SiC in F-43m, in shear on (110) along [1-10], other stresses relaxed by r2SCAN meta-GGA -> d_min(Si–C) at peak stress (neighbor pairs of the unstrained lattice) 1.91 Å, d_max(Si–C) at peak stress over pairs that are neighbors at zero strain 1.96 Å